Simulation summary

## BaAu2Ge2 [I4/mmm, no. 139]
r²SCAN results
density of states at the Fermi level with spin-orbit coupling: 0.49 per eV per atom

## BaSr2TeO6 [R-3]
HSE06 results
theoretical E_g^dir: 5.39 eV
theoretical E_g (with SOC): 4.98 eV
theoretical lowest direct energy gap with spin–orbit effects: 5.40 eV
lab value: BaSr2TeO6 (phase not stated): optical gap = 5.17 eV (powder, doped with Dy3+, x = 0.06, diffuse reflectance Tauc plot)

## AcScPd2Ga2 [P-3m1]
r²SCAN results
unscreened plasma frequency: 3.74 eV
Fermi velocity v_F (rms): 4.03 ×10⁵ m/s
ρλ: 16.2 ×10⁻¹⁶ Ω m²
lowest Drude plasma frequency: 3.32 eV
highest plasma frequency ω_p in any direction: 3.93 eV
product of resistivity and electron mean free path along the most favourable axis: 15.8 ×10⁻¹⁶ Ω m²

## Tl2CdF4 [I4/mmm, no. 139]
r²SCAN results
minimum cadmium–fluorine bond distance d_min: 2.20 angstrom
minimum thallium–fluorine bond distance d_min: 2.59 angstrom